Formula; Space group; Case; Functional; Remark; Separation of the platinum–aluminum neighbours most extended by the load at 22.5% applied tensile strain [Å]
PtAl₂; Fm3̄m, No. 225; fluorite-type structure, in tension along [110], other stresses relaxed; DFT-r2SCAN; "past the peak, where the crystal may have given way; past the first instability in r2SCAN"; 2.875